cubic V2ReTc intermetallic (No. 225), (110)-oriented surface by r2SCAN+rVV10 → work function 4.9 eV
ErPt (Pnma), (211) surface by r2SCAN → work function 3.4 eV
cubic uranium(III) nitride (No. 225), (100)-oriented surface by PBE → work function 2.5 eV; vs measured: UN (Fm-3m): work function = 3.1 eV (thermionic emission)
cubic copper disulphide (No. 205), (100)-oriented surface by r2SCAN → work function 5.3 eV
rhombohedral zirconium lead carbide Zr3Pb2C2 (No. 166), (0001)-oriented surface by r2SCAN+rVV10 → work function 5.0 eV
tetragonal AcPt2Pb2 intermetallic (No. 129), (112)-oriented surface by r2SCAN → work function 3.6 eV
hexagonal MgAu3 intermetallic (No. 194), (30-31)-oriented surface by r2SCAN → work function 4.7 eV
gamma-lanthanum metal, (100)-oriented surface by r2SCAN → work function 2.6 eV; vs measured: La (α, hexagonal, P63/mmc): work function = 3.5 eV
cubic YScCu2 intermetallic (No. 225), (110)-oriented surface by PBE → work function 3.3 eV
hexagonal Mg3Au intermetallic (No. 194), (10-13)-oriented surface by r2SCAN → work function 3.9 eV
hexagonal Cs2Pt3CdTl4 intermetallic (No. 191), (0001)-oriented surface by r2SCAN → work function 1.2 eV
cubic PdCu4 intermetallic (No. 198), (100)-oriented surface by PBE → work function 4.5 eV
Cu2Al3 (P-3m1), (01-11) surface by r2SCAN → work function 4.2 eV
CaAlSi (P63/mmc), (10-12) surface by r2SCAN → work function 3.8 eV
hexagonal cesium tantalum selenide CsTaSe3 (No. 194), (10-10)-oriented surface by PBE → work function 4.2 eV
NaY2Ru (Fm-3m), (111) surface by r2SCAN+rVV10 → work function 2.5 eV
Cs2Pd3Hg4Bi (R-3m), (0001) surface by r2SCAN → work function 1.2 eV
monoclinic calcium lanthanum platinum germanide CaLa2PtGe2 (No. 11), (101)-oriented surface by r2SCAN → work function 2.4 eV
tetragonal lanthanum antimonide La2Sb (No. 139), (001)-oriented surface by r2SCAN+rVV10 → work function 2.4 eV
β-uranium disilicide, (10-10)-oriented surface by PBE → work function 4.5 eV; vs measured: USi2 (phase not stated): work function = 3 eV (thermionic emission)
SrGa4 (I4/mmm), (110) surface by r2SCAN → work function 3.7 eV
trigonal PtAg2 intermetallic (No. 164), (01-11)-oriented surface by r2SCAN → work function 4.7 eV
Mo2N3 (C2/m), (112) surface by r2SCAN → work function 4.2 eV
cubic actinium (No. 225), (100)-oriented surface by r2SCAN → work function 2.6 eV